With harmonic transition-state theory on r2SCAN+rVV10//rev-vdW-DF2, we obtain for the reaction Ru(Me-amd)2(CO)2* → Ru(Me-amd)(CO)2* + Me-amd* on Ru(0001) precovered with 5.0 CH3 per nm² (1.59 nm² cell, Me-amd: N,N'-dimethylacetamidinate) (remark: the same calculation in rev-vdW-DF2 missed its lab check on clean surfaces' barriers; any barrier to entering the layer is left out; DFT didn't follow the whole path; may be too fast, as any rise to the separated fragments isn't counted) a log10 of the reactive sticking probability at 300 °C, assuming no blocking by the layer of 0.0.